Calculated properties

non-crystalline HfO2 with 6.7 surface OH groups per square nanometer, reaction C4H11O3Si* + H2O → Si(nBu)(OH)3 + OH* at a full inhibitor layer of butyltrihydroxysilane (bound by Si(nBu)(OH)3 + OH* → SiC4H11O3* + H2O; 4.2 per nm²), 1.19 nm² supercell | r2SCAN+rVV10 (remark: one patch of a glass that a learned potential made; the reference surface relaxed to a lower form) | transition-state Bader charge of the reacting Hf atom 2.76 e | transition-state Bader charge of the reacting H atom 0.65 e